Computed values

r²SCAN gives the (0001) surface of Hf2TiSn2C2 (R-3m) a specific surface energy of 0.48 J/m2.

r2SCAN+U with 4.4 eV on Ni gives the (100) surface of NiTi11O24 (Immm) (on: anion, u: Ni 4.4) a ΔE_H* (anion site) of -2.90 eV.

r²SCAN predicts that K16PdTi15S40 (P1) (gap: own, wavelength: 589, thickness: 500) has a computed blueshift of the optical absorption onset from the electronic band gap of 0.04 eV, a computed Kane energy at the minimum direct band gap of 0.01 eV, a refractive index at a wavelength of 589 nm of 3.02 and a birefringence at 589 nm of 0.446.

r2SCAN+U predicts that the (100) surface of orthorhombic Y2W3O12 (Pbcn) (on: cation) has an Ead of H2O on a metal(loid) cation of -1.18 eV, an Ead of NH3 on a metal(loid) cation of -1.18 eV and an E_ads(H2O) − E_ads(NH3) on a metal or metalloid ion of 0.01 eV.

HSE predicts that LaBiMnO6 (P-31c) has a computed minimum direct band gap of 3.68 eV.

HSE gives CdSb2O4 (P42/mbc) a cell volume per atom of 18.2 A^3/atom.

an optimally tuned hybrid (PBE-based) predicts that OsSi2P4 (P1) has a tuned short-range Fock exchange fraction α of 9.1 % and a mean-square spread of the Wannier orbital chosen for optimal tuning of 2.43 Å².

r²SCAN gives the (100) surface of Ca26GeS27 (Fm-3m) a specific surface energy of 0.50 J/m2.